First-principles data

PBEsol predicts that B3-type AlN:Zr with cation-site occupancies of 12.5% Zr and 4.17% compensating vacancies (zero external stress, random alloy modelled by one Al40Zr6N48 SQS) (remark: not checked against measurements) has a lattice parameter a of 4.441 Å. rev-vdW-DF2 gives the dissociation of adsorbed H2 into 2 H adatoms on Rh(111) with PF3 preadsorbed at 3.0 nm⁻² (1.01 nm² surface supercell) a d(H–H) at the saddle point for the bond being cleaved of 1.14 Å, a TS imaginary mode frequency with a frozen slab (absolute value) of 639 1/cm and a q_ads(TS), net Bader charge of 0.02 e. transition-state theory on optB88-vdW//r2SCAN+rVV10 predicts that the reaction [C2H4S]H* + RuO4 → [C2H4S]ORuO2(OH)* at a full inhibitor layer of ethanethiol (bound by EtSH → C2H5S* + ½ H2; 6.1 per nm²) on clean copper (111) surface (10 Pa gas pressure, 1.48 nm² cell) (remark: not checked against measurements; each molecule is taken to wait as the bound ion; with estimated vibrations) has a log10 of the reaction probability at 250 °C of -6.0. PBEsol gives antipolar orthorhombic (Pbca) ZrO2 with Ge on 6.25% of the cation sites (clamped to the polar phase's (111) plane at +3% biaxial strain, in its own lowest orientation, one quasi-random Zr30Ge2O64 cell) (remark: not checked against measurements) a shortest pseudocubic lattice parameter of 5.086 Å, an intermediate pseudocubic lattice constant of 5.176 Å and a largest pseudocubic lattice parameter of 5.257 Å. r2SCAN+rVV10 predicts that the etch step (*Si)(*SiH)2SiCl + Cl(g) → (*SiH)2SiCl2 + *Si• (Cl• breaking the Si-Si back bond) on Si(110), with one H on each top Si atom (1.25 nm² cell) (remark: this method missed its lab check on barriers; no saddle was found; semilocal DFT tends to lower or remove radicals' barriers) has an activation barrier relative to the initial state of 0.00 eV. ωB97M-V//r2SCAN+rVV10 gives SiF4 adsorbate on the (110) face of fluorinated rutile TiO2, 5.2 terminal F/nm² and 5.2 bridging F/nm² (not dissociated, surface concentration 0.87E14 cm-2) (remark: not checked against measurements; depends on the slab's thickness; the surface is metastable, as it has a lower form) an adsorption energy (negative if bound) of -0.29 eV. RPBE ΔSCF on r2SCAN+rVV10 geometries gives a Cl atom (bonded to B, and to Ru of the surface; one of 3 alike) of intact adsorbed BCl3 on adsorbate-free Ru(0001) (θ = 0.99 nm⁻²) (remark: its lab check passed, but had no case like this; at best metastable, as a reacted form is lower) a Cl 2p3/2 core-level binding energy (CLBE, Fermi-level reference, aligned to one measured peak) of 199.30 eV. r2SCAN+rVV10 predicts that the reaction pyridine → C5H4N* + H* (by C-H scission, with the H going to the surface's N) on TiN(100) (clean surface) (1.16 nm² surface unit cell) (remark: not checked against measurements; its electronic state is in doubt) has a ΔE_rxn (separated reactants → adsorbed products) of -0.17 eV.